Calculated properties

r²SCAN run on Mo at the (10-12)[1-210] symmetric tilt grain boundary in hcp Ru, substitutional at Ru site, 5.84 solute atoms/nm² finished: shortest Mo-Ru distance = 2.57 Å, shortest Mo-Mo distance = 2.70 Å, Bader charge of the Mo solute = 0.69 e, expansion normal to the boundary, relative to the clean one = 0.05 Å